NaBC5 (No. 187); HSE06; net moment 0.00 μB/atom